First-principles data

PBEsol ΔSCF on r2SCAN geometries gives a pair made of a C-for-O substitution and a Nb-for-Zr substitution (C$_{O}$–Nb$_{Zr}$) in monoclinic ZrO$_2$ (charge -1, on the O site with 4 Zr at 2.15 to 2.27 Å, atom: Nb with 1 C at 1.93 Å and 6 O at 2.03 to 2.28 Å, part of the defect) (remark: such values missed their lab check, which had only other elements) a Nb 3d XPS chemical shift vs. Nb on the Zr site (q = +1) of -2.02 eV.